fluorine-passivated Si(100)-2×1 surface with a single F on every dimer atom, surface F atom (bonded to Al of the adsorbate; 1.0 Å below the adsorbate-free surface's top heavy atom) beside reacted AlEt3 (split into C4H10AlF (with F from the slab, on F) and C2H5 (on Si)), areal coverage of 0.85 per square nanometer | r2SCAN+rVV10 (remark: other products may be lower) | fluorine–aluminum bond distance to the adsorbate 1.73 angstrom